Calculated properties

With HSE06, we obtain for Sr2ScTiO6 (Fm-3m, no. 225) a largest normal-mode wavenumber at the simulation cell's Brillouin-zone center of 811.4 cm-1, a Poisson's ratio from the Hill-averaged bulk and shear moduli of 0.264, a longitudinal wave velocity of the polycrystalline aggregate of 7.674 km s⁻¹, a transverse sound velocity v_t of the polycrystalline aggregate of 4.343 km s⁻¹ and a θ_D^el of 615.4 K.

Calculations on Fe2Co4PdPt5 (Cm) with SevenNet-l3i5 (machine-learned potential) yield a largest normal-mode wavenumber at the simulation cell's Brillouin-zone center of 359.0 cm-1.